Computed values

## Mg2HgO3 (space group P2/m)
r²SCAN results
average distance from the Hg site to its 6 nearest neighbors: 2.330 Å